Simulation summary

harmonic transition-state theory on optB88-vdW//rev-vdW-DF2 predicts that cyclo[CCHCHCHCH]* to CHCHCHCCH* over Al-terminated RuAl(100) (remark: the same calculation in rev-vdW-DF2 missed its lab check on barriers) has a log10 of the forward rate constant in s⁻¹ at 200 °C of -5.2, a log10 of the forward rate constant in s⁻¹ at 300 °C of -2.0, a log10 of the forward rate constant in s⁻¹ at 400 °C of 0.3 and a log10 of the reverse rate constant in s⁻¹ at 300 °C of 4.4.

r2SCAN meta-GGA gives an O atom (bonded to 2 Ga and 1 Zn; 2.96 Å from the defect) at an O vacancy (charge 0; the missing O was bonded to 1 In, 1 Ga and 1 Zn; nearest metals In at 1.6 Å, Ga at 1.7 Å, Zn at 2.2 Å, Zn at 3.0 Å and Ga at 3.6 Å) in non-crystalline InGaZnO4 (remark: such values missed their lab check; a learned potential made the glass) a ¹⁷O NMR quadrupolar coupling parameter C_Q of 4.58 MHz and a η (EFG) of 0.50.

r2SCAN meta-GGA predicts that C at an interstitial site in α-germanium (net spin 0 μB at charge 0 and 1 μB at charge -1) (remark: the spin is unsure) has a generalized coordinate change ΔQ, charge states 0/-1 of 8.88 amu^½ Å and a largest single-atom relaxation between charge states 0 and -1 of 0.69 angstrom.

PBE0-D3(BJ)/SMD//B3LYP-D4 with 12 explicit outer waters gives the aqueous equilibrium [NbOF3(H2O)2] + HF ⇌ [NbF4(OH)(H2O)] + H2O (remark: not checked against measurements, and ωB97M-V/SMD's mean absolute error on binding constants is 1.8 log units; a species often fell apart among outer waters) a log K at 25 °C of 0.2.

scalar-relativistic MP2 predicts that an isolated neutral Mg–Lu atom pair (lowest electronic state found, head-on collision, by centre-of-mass energy) (remark: not checked against measurements) has a closest-approach distance at 1000 eV of 0.533 angstrom and a closest-approach distance at 3000 eV of 0.3674 angstrom.

scalar-relativistic CCSD(T) gives an isolated neutral Li–Ge atom pair (lowest electronic state found, classical scattering by the repulsive part of the potential, by centre-of-mass energy) (remark: not checked against measurements) a σ_m at 100 eV of 1.67 Å², a σ_m at 300 eV of 0.853 Å², a σ_m at 1000 eV of 0.335 Å² and a σ_m at 3000 eV of 0.127 Å².

r2SCAN on r2SCAN+rVV10 geometries predicts that reacted SiCl4 (split into Cl3Si (on Al and Ni) and Cl (on Al and Ni)) on clean NiAl(110) surface (coverage 1.08 per nm²) (remark: other products may be lower) has a Φ (with adsorbate) of 5.07 eV.

r2SCAN on PBEsol geometries predicts that randomly distributed N interstitials in rhodium (Rh) (Fm-3m, No. 225) (2.9 per 100 lattice sites) has a DOS at E_F of 1.2 states/(eV atom).

ωB97X-D3(BJ) gives the gas-phase oxidative-addition reaction [Ir(acac)(CO)2] + HI → [IrH(acac)I(CO)2] (acac: acetylacetonate) an activation entropy ΔS‡ at 298 K and 1 bar for the singlet pathway from isolated reactants of -147.7 J/(mol K) and a ΔE_ZPE (singlet TS minus separated reactants) of 3.2 kJ/mol.

HISS gives In_Al defect near the interface between amorphous Al2O3 and the amorphous InGaZnO4 beneath it (0.2 Å into the amorphous InGaZnO4 from interface 1, at a site bonded to 5 O) (remark: one site in one model; shallow levels aren't counted) a stable charge state at the VBM of amorphous InGaZnO4 of 2 e and an equilibrium charge state at E_F = E_C in a-InGaZnO4 of 0.00 e.

r2SCAN on HSE06 geometries predicts that Ti on Si's site next to a vacancy of Si in 4H-SiC (P63mc) (4H polytype, charge -3, spin 1/2, on the hexagonal site of Si and the quasi-cubic site of Si, about C1 symmetry, nucleus: Si with 4 C at 1.83 to 1.91 Å, 1.83 Å from the atom with the most spin, the higher in isotropic coupling's size of 2 such) (remark: the isotropic part lacks core polarization) has a Fermi-contact hyperfine coupling a for silicon-29 of 32.6 MHz and an anisotropic ²⁹Si hyperfine constant b (A∥ = a + 2b) of 0.79 MHz.

ωB97M-V without VV10//ωB97X-D3(BJ) gives gaseous Mo(iPr)F5 (name: pentafluoro(isopropyl)molybdenum) a magnitude of the dipole moment of 3.74 D.

harmonic transition-state theory on rev-vdW-DF2 gives MoO2Br2* + Zn* → MoO2Br* + ZnBr* on Mo(110) (14.3 Zn/nm² precoverage) (1.12 nm² cell) (remark: this method missed its lab check on clean surfaces' barriers; the barrier may be too low, as DFT didn't follow the whole path; DFT didn't follow the whole path; may be too fast, as any rise to the separated fragments isn't counted) a log10 of the forward reaction rate per site in s⁻¹ at unit coverages and 200 °C of 8.9, a log10 of the forward reaction rate per site in s⁻¹ at unit coverages and 300 °C of 9.6 and a log10 of the forward reaction rate per site in s⁻¹ at unit coverages and 400 °C of 10.1.

RPBE//r2SCAN+rVV10 gives the reaction Zn(TMEDA)* + 2 F* → Zn vacancy + ZnF2(TMEDA)(g) (TMEDA = tetramethylethylenediamine) at a top Zn atom (originally bonded to 4 F and 1 O) on fluorinated wurtzite ZnO(10-10) with 11.9 F/nm² (1.34 nm² cell) (remark: not checked against measurements; a state may be metastable; the surface is metastable, as it has a lower form) a desorption energy of the etching product of 0.20 eV.

r2SCAN on r2SCAN+rVV10 geometries predicts that a surface Ir atom (bonded to H and 9 Ir; level with the adsorbate-free surface's top heavy atom; one of 5 alike) beside reacted H2Se (split into Se (on Ir) and 2 × H (on Ir)) on clean Ir(111) (coverage 0.98 per nm²) (remark: other products may be lower) has a Bader atomic charge q(Ir) in the electronic ground state of -0.03 e, a final-state Bader charge of Ir, including the core-hole charge of -0.18 e and a difference between the highest and lowest initial-state Ir 4f7/2 shifts of like atoms of 0.10 eV.

PBE0-D3(BJ) on r2SCAN+rVV10 geometries gives the reaction P-O + HCl → P-Cl + H-O of one molecule with one P-O bond in P-doped amorphous SiO2 (PSG) with eight Si atoms for every P atom (simulation cell Si32P4O74) (at one 1.56 Å bond picked as typical, with the attacked P bonded to 4 O, and the leaving O to 1 P and 1 Si at an angle of 144° to the bond) (remark: the same calculation in r2SCAN+rVV10 missed its lab check on reaction energies; the glass is a bond-switching model) a reaction energy relative to the gas-phase molecule and the pristine glass (negative = exothermic) of 0.60 eV.